Computed values

crystal & space group & case & method & remark & electron affinity [eV] & lab value \\
\hline
Al$_{5}$InAs$_{6}$ (100) surface & C2, no. 5 & 12.2 Å film & r2SCAN meta-GGA & - & 4.17 & - \\
Pb2CdSeTe2 & P3m1 & (11-20) surface, 8.7 Å film & DFT (PBEsol) & - & 3.98 & - \\
CdI2-type calcium iodide & P$\bar{3}$m1, no. 164 & nanosheet, 1 layer & MGGAC & - & 2.51 & - \\
barium metaniobate (010) surface & C2/m, no. 12 & 7.8 Å film & HSE06 hybrid DFT & - & 1.93 & - \\
calcium hexafluorotitanate (100) surface & C2/m, no. 12 & 8.2 Å film & r2SCAN meta-GGA & - & 4.65 & - \\
ZrSnS4 & P21/m & sheet, 2 layers & r2SCAN+D3(BJ) & - & 5.39 & - \\
GdCsTe$_{4}$ (100) surface & P4/nbm, no. 125 & 10.2 Å film & HSE06 hybrid DFT & - & 3.35 & - \\
Sr2YSbO6 & P21/c & (010) surface, 8.8 Å film & DFT (PBEsol) & - & 3.50 & - \\
alpha-Cu$_{2}$BaS$_{2}$ (001) surface & - & 20.4 Å film & HSE06 hybrid DFT & - & 1.63 & - \\
HfTeH$_{2}$ (11$\bar{2}$0) surface & R3m, no. 160 & 8.9 Å film & HSE06 hybrid DFT & - & 3.64 & - \\
manganese gallate (110) surface & C2/m, no. 12 & 5.7 Å film & r2SCAN meta-GGA & not the ground state & 3.79 & - \\
CaMoO4 & I41/amd & (110) surface, 7.8 Å film & HSE06 hybrid DFT & - & 3.40 & - \\
ZnTlLiSe$_{2}$ (010) surface & C2/m, no. 12 & 4.1 Å film & DFT (PBEsol) & - & 2.83 & - \\
rutile TiO2 & P42/mnm & (110) surface, 13.0 Å film & DFT (PBEsol) & - & 5.32 & TiO2 (rutile, P42/mnm): electron affinity = 3.9 eV (approximate) \\
CrLaS$_{3}$ (010) surface & Pnma, no. 62 & 3.8 Å film & r2SCAN meta-GGA & - & 4.86 & - \\
TlOCl & Pmmn & sheet, 1 layer & r2SCAN+rVV10 & - & 6.38 & - \\
Sc2Te3 & Fddd & (100) surface, 6.1 Å film & r2SCAN meta-GGA & - & 4.43 & - \\
CsLaSTe & R3m & (11-20) surface, 11.2 Å film & DFT (PBEsol) & - & 2.36 & - \\
NaTlO2 & I41/amd & (101) surface, 8.5 Å film & DFT-LDA & - & 4.00 & - \\
PtGeS (100) surface & Pca2$_{1}$, no. 29 & 8.8 Å film & N12-SX & - & 4.38 & - \\
AgMgRbTe$_{2}$ (100) surface & I$\bar{4}$m2, no. 119 & 6.7 Å film & r2SCAN meta-GGA & - & 2.76 & - \\
In$_{3}$YLa$_{2}$Te$_{6}$ (010) surface & C2/m, no. 12 & 6.7 Å film & BEEF-vdW & - & 3.61 & - \\
ZrS2 & R-3m & sheet, 4 layers & rVV10 & - & 5.62 & - \\
HgBaKSb (110) surface & F$\bar{4}$3m, no. 216 & 5.8 Å film & r2SCAN meta-GGA & - & 1.94 & - \\
MgBa$_{3}$Ge$_{2}$ (010) surface & Ibam, no. 72 & 23.0 Å film & HSE12+SOC & - & 1.57 & - \\
alpha-OsP4 & P21/c & (010) surface, 18.7 Å film & HSE06 hybrid DFT & - & 4.74 & - \\
AcCsS$_{2}$ (11$\bar{2}$0) surface & R3m, no. 160 & 4.4 Å film & r2SCAN+rVV10 & - & 1.62 & - \\
Be2CdSe3 & Fdd2 & (010) surface, 17.4 Å film & HLE17 & - & 3.96 & - \\
ordered InSe$_{0.75}$S$_{0.25}$ & - & nanosheet & DFT (PBEsol) & doubtful & 4.35 & - \\
Mo4S5Se2Te & - & Sb substituting for Se (site 2 of 2) in a sheet, 1 in 8 & HSE06 hybrid DFT & doubtful & 4.93 & - \\
BiSbTe$_{2}$Se & - & nanosheet & LAK & doubtful & 4.38 & - \\
Sn$_{2}$CaS$_{5}$ (110) surface & P$\bar{1}$, no. 2 & 7.7 Å film & HISS & - & 5.31 & - \\